DFT results

PET-OMat-S (machine-learned potential) gives tetragonal TiNbIn (I4mm) a volume of 19.1 Å³ per atom.

HISS predicts that tetragonal NbCu (P4/mmm) has a density of states within about 0.2 eV of the Fermi level of 0.678 states/eV per atom and a mean Fermi velocity of 5.587 10⁵ m/s.

HISS gives tetragonal Co₄Ni₂Al₃In₃ (I4/mmm) a density of states within about 0.4 eV of the Fermi level of 0.233 states/eV per atom, a spin polarisation near the Fermi level of -27.92 % and a largest spin moment on one atom of 1.872 μB.

AM05 gives rhombohedral TeSeO₆ (R-3) (under uniaxial strain of +1.2% in the [0001] direction) a calculated smallest direct gap of 1.157 eV.

PET-OMat-S (machine-learned potential) gives tetragonal VSb₂ (I4/mcm) (-1% equibiaxial strain in (110)) a lowest optical phonon at the zone centre (negative if imaginary) of 102.7 cm⁻¹.

DFT (PBEsol) gives trigonal NbTiMoS₆ (P3m1) (remark: doubtful: it includes the strain energy of another functional's geometry) an energy of formation of -1.16 eV per atom.

DFT-LDA gives orthorhombic ordered CdS₀.₂₅Se₀.₇₅ (Pmn2₁) (remark: doubtful: it includes the strain energy of another functional's geometry) an energy of formation of -0.55 eV per atom.

MN12-SX gives CsRbAgSb (Ama2) (+3% biaxial strain in the (001) plane, other dimensions held) a calculated smallest direct gap of 1.163 eV.

PET-OMat-S (machine-learned potential) predicts that rhombohedral Mg₂Be₃STe₄ (R3m) has a shear modulus (Hill average) of 13.16 GPa, a Young's modulus (Hill average) of 36.01 GPa, an elastic constant C11 of 56.41 GPa, an elastic constant C12 of 43.48 GPa, an elastic constant C13 of 26.35 GPa and an elastic constant C33 of 109.7 GPa.

DFT (PBEsol) gives trigonal VMn₃Sn₂C₂ (P3m1) an elastic constant C13 of 107.7 GPa, an elastic constant C33 of 263.6 GPa, an elastic constant C44 of 84.00 GPa, a largest spin moment on one atom of 1.819 μB, a Poisson's ratio (Hill average) of 0.289 and a longitudinal speed of sound in a polycrystal of 5.844 km/s.

r2SCAN meta-GGA predicts that rhombohedral RbBiTe₂ (R-3m) has an energy of formation of -0.73 eV per atom.

rVV10 gives FeNO2F6 (Cmmm) (at 6 GPa) (remark: without LO-TO splitting) a top optical phonon of 2325 cm⁻¹.